* Sr$_2$ScNbO$_6$ (space group Fm$\bar{3}$m, cubic), constrained to the Ba$_2$ScNbO$_6$ lattice: DD-r2SCANH theoretical bandgap 4.9 eV
* GaAlAs$_2$ (space group P3m1, trigonal): SCAN theoretical bandgap 1.1 eV
* Mo$_4$GeC$_2$Sb (space group P$\bar{6}$m2, hexagonal), constrained to the Nb$_4$GeC$_2$Sb lattice: HSE06 theoretical bandgap 0.0 eV
* In$_4$Se$_3$S (space group R3m, rhombohedral), (0001)-plane biaxial strain: +2%: optB86b-vdW theoretical bandgap 0.2 eV